Computed values

* Sc6SiSe5 [C2/m]: r2SCAN formation energy -1.70 eV/atom
* monoclinic Ta<sub>2</sub>W<sub>2</sub>O<sub>11</sub> [#5]: r2SCAN+rVV10 formation energy -2.66 eV/atom